First-principles data

[GGA-PBEsol] Sr-doped antipolar orthorhombic Pbca HfO2 with 6.25% Sr on the cation sites and 3.12% charge-compensating O vacancies on the O sites, cell and ions relaxed to zero stress, single Hf30Sr2O62 SQS cell (remark: not checked against measurements): total energy difference with respect to the polar Pca2_1 polymorph = -22.9 meV per formula unit
[r²SCAN+rVV10//rev-vdW-DF2] Ru(CH3NC(CH3)NCH2)(Me-amd) adsorbed on Ru(10-11), Me-amd: N,N'-dimethylacetamidinate (remark: the same calculation in rev-vdW-DF2 missed its lab check): ΔE_form (ref. Ru(s), CH4(g), NH3(g), H2(g)) = 6.18 eV
[r²SCAN+rVV10] tetragonal (P42/nmc) ZrO2 with Gd on 6.25% of the cation sites and Ta on 6.25% of the cation sites, stress-free, one quasi-random Zr28Gd2Ta2O64 cell (remark: not checked against measurements): shortest pseudocubic lattice parameter = 5.095 Å, b_pc (a_pc ≤ b_pc ≤ c_pc) = 5.107 Å, maximum pseudocubic lattice parameter = 5.212 Å
[r²SCAN+rVV10] H2 on mono-F-terminated Si(100)-(2×1), both dimer atoms carrying one F each, adsorbed without dissociation, 0.85/nm²: closest nonbonded contact between adsorbate H and surface F = 2.63 Å, largest Δd(H-H) on adsorption = 0.003 Å
[r²SCAN] InGaZnO4 in the amorphous state, In atom (bonded to 5 O; 3.20 Å from the defect) at an O vacancy holding one H (charge -1; as H on metal; the missing O was bonded to 1 In, 1 Ga and 1 Zn; nearest metals In at 1.6 Å, Ga at 1.7 Å, Zn at 2.5 Å, Zn at 2.7 Å and Ga at 3.7 Å) (remark: such values missed their lab check, which had only other elements; a learned potential made the glass; metals trap two of the electrons, and in HSE06 such forms are almost never as stable as charge +1): C_Q(¹¹⁵In) = -224 MHz, η (EFG) = 0.40
[r²SCAN] cubic Mo [Im-3m, No. 229], N_i center, N at its preferred site, with 6 Mo in its coordination shell: smallest ħω of the three localized N modes in a rigid host lattice = 45 meV, ħω_2 of N in the frozen host (ω_1 ≤ ω_2 ≤ ω_3) = 45 meV, ħω_max of the three N modes (fixed host) = 102 meV
[r²SCAN + spin-orbit coupling + Boltzmann transport with a constant mean free path] L12 Ag3Mg, r²SCAN geometry (remark: the same calculation in r2SCAN missed its lab check): Hall carrier density at 295 K from the absolute value of the average Hall coefficient = 19.6 ×10²² cm⁻³, Hall mobility μ_H at 295 K per nanometer of mean free path = 0.369 cm²/Vs
[rev-vdW-DF2] an adatom of Ni on free-standing monolayer GaS (remark: the same atoms are lower as another defect; an unsure charge correction; such values missed their lab check): ε(−/2−) − E_v = 2.93 eV, E_c − ε(−/2−) = -0.50 eV, vacuum-referenced (-1/-2) charge transition level = -3.52 eV
[r²SCAN+rVV10] CoCp(CO)2 adsorbed on bare α-quartz SiO2(0001), closed by siloxane bridges, coverage 0.70 per nm², intact (remark: not checked against measurements): adsorption energy (negative if bound) = -0.51 eV
[a collision-limit estimate on PBE0-D3(BJ)] the gas-phase reaction AlMeCl2(OMe2) → AlMeCl2 + Me2O (remark: not checked against measurements): log₁₀ of the upper-bound high-pressure-limit rate coefficient in s⁻¹ at 200 °C = 5.8, log₁₀ of the upper-bound high-pressure-limit rate coefficient in s⁻¹ at 300 °C = 7.9, log₁₀ of the upper-bound high-pressure-limit rate coefficient in s⁻¹ at 400 °C = 9.3
[binary-encounter-Bethe (BEB) theory on Hartree-Fock orbitals with an ωB97M-V threshold] gaseous tBuNH2, name: tert-butylamine (remark: not checked against measurements): electron collisional ionisation rate coefficient in a Maxwellian plasma with kT_e = 2 eV = 2.3e-16 m³/s, electron collisional ionisation rate coefficient in a Maxwellian plasma with kT_e = 3 eV = 2e-15 m³/s, electron collisional ionisation rate coefficient in a Maxwellian plasma with kT_e = 5 eV = 1.4e-14 m³/s, electron collisional ionisation rate coefficient in a Maxwellian plasma with kT_e = 10 eV = 8.3e-14 m³/s
[RPBE//rev-vdW-DF2] reaction Al(CH3)3* → Al(CH3)2* + CH3* on Al/Ni-terminated NiAl(110) precovered with 5.3 CH3 per nm², periodic surface cell of 0.94 square nanometres (remark: the saddle has no imaginary mode on a rigid slab): apparent activation barrier, referenced to the gas-phase reactant = 0.61 eV, transition-state energy relative to that on the clean surface, both referenced to the gas phase = 0.37 eV
[ωB97X-D3(BJ)] gaseous Si(NEt2)2⁺, doublet, cation of: bis(diethylamido)silicon: Hirshfeld atomic charge of Si = 0.52 e, Hirshfeld charge on each diethylamido ligand = 0.24 e, spin population (Hirshfeld) of the silicon atom = 0.62, Hirshfeld spin population on each diethylamido ligand = 0.18
[rev-vdW-DF2//r²SCAN+rVV10] α-Al2O3(0001), hydroxylated, 15.3 bridging OH groups/nm², reaction O-H* + SiH2(NHtBu)2 → O-SiH2(NHtBu)* + tBuNH2 (first ligand exchange), 1.37 nm² simulation cell (remark: r2SCAN+rVV10 missed its lab check on barriers; a higher saddle may lie on the way): forward reaction barrier from the adsorbed state = 0.91 eV, ΔE‡ measured from the infinitely separated reactants = -0.05 eV, reverse barrier height with respect to the products in their adsorbed state = 1.16 eV, overall energy barrier including desorption (largest rise from any state to a later one) = 0.91 eV
[r²SCAN] tetragonal rutile O2Sn, P_Sn center, net charge +1 e: minimum principal value of the onsite force-constant tensor Φ_ii of the phosphorus atom = 16.1 eV/Å², on-site force constant of P along the intermediate principal axis = 23.4 eV/Å², on-site force constant of P along the stiffest direction = 28.9 eV/Å²
[r²SCAN + spin-orbit coupling] hexagonal niobium nitride Nb5N6 [P6_3/mcm, No. 193], r²SCAN geometry: ballistic conductance per unit area across the (0001) plane = 0.445 ×10¹⁵ S/m², ballistic conductance per unit area across the (10-10) plane = 0.358 ×10¹⁵ S/m², ballistic conductance per unit area across the (11-20) plane = 0.358 ×10¹⁵ S/m², ballistic conductance per unit area across the (10-11) plane = 0.393 ×10¹⁵ S/m²
[LAK on r²SCAN geometries] H-doped InGaZnO4 (R3m, 1.56% of O sites, 7.7×10²⁰ cm⁻³), crystal with Ga and Zn in separate layers, periodic array of neutral dopants, site beside 1 Ga and 3 Zn, at the undoped r2SCAN lattice, no spin-orbit coupling (remark: not checked against measurements): Fermi level position above the CBM (pristine host, same electron density, compensating jellium) = 0.973 eV
[RPBE] cubic Ni [Fm-3m, No. 225], shear plane (110), shear direction [1-10], remaining stresses zero (remark: the same calculation in PBEsol missed its lab check): theoretical strength in shear τ_th (first local maximum of the Cauchy stress) = 6.29 GPa
[GGA-PBEsol] zincblende Al0.67Sc0.33N with 16.7% Lu cation substitution, cell and ions relaxed to zero stress, single Al24Sc16Lu8N48 SQS cell (remark: not checked against measurements): cell parameter a = 4.648 Å
[HSE] zincblende GeSi, Fe_Si center, chemically ordered alloy, total spin moment of 5 μ_B in the -1 charge state and 4 μ_B in the -2 charge state (remark: such energies were too low in their lab check): vertical optical emission energy, conduction band to defect, charge -1 before capture = 0.18 eV, E_opt (vertical), electron photoionization to the conduction band from charge -2 = 0.25 eV, vertical transition energy for radiative hole capture, initial charge state -2 = 0.84 eV, E_abs for hole photoemission to the valence band from q = -1 (vertical) = 0.91 eV
[PBE0-D3(BJ)//ωB97X-D3(BJ)] gaseous Se(SiMe3)2, name: bis(trimethylsilyl)selenium (remark: not checked against measurements): IP_vert = 8.10 eV, adiabatic ionisation potential (AIP) = 7.75 eV
[r²SCAN on r²SCAN+rVV10 geometries] a free-standing (100) film of 6 cation layers cut from antipolar orthorhombic (Pbca) HfO2, indexed on a 10.0 × 5.2 × 5.0 Å cell, with 2 HCl taken up on each face per 26 Å² cell (remark: not checked against measurements; sensitive to the arrangement of H): magnitude of the vacuum-level offset between the two faces = 0.00 eV
[ωB97M-V/SMD//B3LYP-D4] reaction of Si(NHSiH3)(NH2)2-NH2 (SiN cluster model) with liquid water to break the Si-N bond, 3 additional explicit water molecules, pure water, associative mechanism (remark: this method missed its lab check): G_rel of the reactant complex (RC) at 25 °C, with the infinitely separated reactants set to zero = 11.0 kJ/mol, G(TS1) − G(separated reactants) for Si–O formation at 25 °C = 78.0 kJ/mol, relative free energy ΔG of the adduct IM1 at 25 °C (separated reactants taken as zero) = -7.4 kJ/mol, free energy of the hydrogen-transfer transition state TS2 with respect to the isolated reactants at 25 °C = 18.6 kJ/mol, Gibbs energy ΔG of the 2nd intermediate (addition complex) relative to the infinitely separated reactants at 25 °C = 1.6 kJ/mol, Gibbs energy of the third reaction intermediate (adduct) minus the summed Gibbs energies of the individual reactants at 25 °C = -17.9 kJ/mol
[PBEsol on r²SCAN geometries] amorphous HfO2 between TiN(001) electrodes, Al on Ti's site (0.3 Å outside the electrode's outer plane; nearest its centre are Al at 0.0 Å, O at 1.9 Å and N at 2.0 Å) in a stack (remark: atoms' shifts narrowly missed their lab check; one small model of the interface; the stack has a lower, rebuilt form): mean initial-state Ti 2p core-level shift (CLS) in binding energy due to the defect for 3 atoms at 3.1 Å from its centre = 0.03 eV, initial-state Hf 4f BE with the defect minus that without it, for one atom 3.1 Å from the defect center = 0.07 eV, mean initial-state Ti 2p core-level shift (CLS) in binding energy due to the defect for 2 atoms at 3.2 Å from its centre = 0.04 eV, initial-state O 1s BE with the defect minus that without it, for one atom 3.5 Å from the defect center = 0.03 eV